{"formula": "triclinic Cu6OF11", "sg": "#1", "xc": "r2SCAN", "main component V_zz of the EFG tensor at O [×10²¹ V/m²]": -16.0, "η_Q(O)": 0.73, "magnitude of the O quadrupole coupling constant [MHz]": 9.89, "frequency of the uppermost O NQR line [MHz]": 2.73}
{"formula": "brownmillerite-type Ca2MnFeO5", "xc": "r2SCAN+U", "main component V_zz of the EFG tensor at Ca [×10²¹ V/m²]": 2.53, "η_Q(Ca)": 0.68, "magnitude of the Ca quadrupole coupling constant [MHz]": 2.49, "frequency of the uppermost Ca NQR line [MHz]": 0.508, "main component V_zz of the EFG tensor at Mn [×10²¹ V/m²]": -2.80, "η_Q(Mn)": 0.53}
{"formula": "cubic K2SrNi(NO2)6", "sg": "#202", "xc": "r2SCAN+U", "main component V_zz of the EFG tensor at K [×10²¹ V/m²]": 0.00, "main component V_zz of the EFG tensor at Sr [×10²¹ V/m²]": 0.00, "main component V_zz of the EFG tensor at Ni [×10²¹ V/m²]": 0.00, "main component V_zz of the EFG tensor at N [×10²¹ V/m²]": -10.1, "η_Q(N)": 0.31, "magnitude of the N quadrupole coupling constant [MHz]": 4.99}
{"formula": "tetragonal GaSb", "sg": "#136", "xc": "r2SCAN+rVV10", "main component V_zz of the EFG tensor at Ga [×10²¹ V/m²]": 2.22, "η_Q(Ga)": 0.06, "magnitude of the Ga quadrupole coupling constant [MHz]": 9.16, "frequency of the uppermost Ga NQR line [MHz]": 4.58, "main component V_zz of the EFG tensor at Sb [×10²¹ V/m²]": 1.49, "η_Q(Sb)": 0.05}
{"formula": "V3Mn", "sg": "R-3m", "xc": "r2SCAN", "main component V_zz of the EFG tensor at Mn [×10²¹ V/m²]": -0.45, "η_Q(Mn)": 0.00, "magnitude of the Mn quadrupole coupling constant [MHz]": 3.58, "frequency of the uppermost Mn NQR line [MHz]": 1.07}
{"formula": "Ag2ThF6", "sg": "Immm", "xc": "r2SCAN", "main component V_zz of the EFG tensor at Ag [×10²¹ V/m²]": -1.17, "η_Q(Ag)": 0.69, "main component V_zz of the EFG tensor at Th [×10²¹ V/m²]": -18.9, "η_Q(Th)": 0.89, "magnitude of the Th quadrupole coupling constant [MHz]": 1421, "frequency of the uppermost Th NQR line [MHz]": 382}
{"formula": "rhombohedral CaMg2Ni9", "sg": "#166", "xc": "r2SCAN", "main component V_zz of the EFG tensor at Ca [×10²¹ V/m²]": 2.08, "η_Q(Ca)": 0.00, "magnitude of the Ca quadrupole coupling constant [MHz]": 2.05, "frequency of the uppermost Ca NQR line [MHz]": 0.440, "main component V_zz of the EFG tensor at Mg [×10²¹ V/m²]": 0.19, "η_Q(Mg)": 0.00}
{"formula": "TiNbAs", "sg": "Pmmn", "xc": "r2SCAN", "main component V_zz of the EFG tensor at Ti [×10²¹ V/m²]": -5.78, "η_Q(Ti)": 0.07, "magnitude of the Ti quadrupole coupling constant [MHz]": 34.5, "frequency of the uppermost Ti NQR line [MHz]": 7.40, "main component V_zz of the EFG tensor at Nb [×10²¹ V/m²]": 2.57, "η_Q(Nb)": 0.33}
{"formula": "triclinic C4H6FKN2O6S", "sg": "#2", "xc": "r2SCAN+rVV10", "main component V_zz of the EFG tensor at K [×10²¹ V/m²]": 1.38, "η_Q(K)": 0.95, "magnitude of the K quadrupole coupling constant [MHz]": 2.02, "frequency of the uppermost K NQR line [MHz]": 1.15, "main component V_zz of the EFG tensor at S [×10²¹ V/m²]": 1.19, "η_Q(S)": 0.99}
{"formula": "TaNb4Ni4P4", "sg": "I4/m", "xc": "r2SCAN", "main component V_zz of the EFG tensor at P [×10²¹ V/m²]": 1.41, "η_Q(P)": 0.87}
{"formula": "triclinic Li3MnSb4O12", "sg": "#1", "xc": "r2SCAN+U", "main component V_zz of the EFG tensor at Mn [×10²¹ V/m²]": 5.45, "η_Q(Mn)": 0.13, "magnitude of the Mn quadrupole coupling constant [MHz]": 43.5, "frequency of the uppermost Mn NQR line [MHz]": 13.0}
{"formula": "tetragonal VCu3Zn2", "sg": "#123", "xc": "r2SCAN", "main component V_zz of the EFG tensor at V [×10²¹ V/m²]": 0.37, "η_Q(V)": 0.00, "magnitude of the V quadrupole coupling constant [MHz]": 0.467, "frequency of the uppermost V NQR line [MHz]": 0.100, "main component V_zz of the EFG tensor at Zn [×10²¹ V/m²]": -0.93, "η_Q(Zn)": 0.00}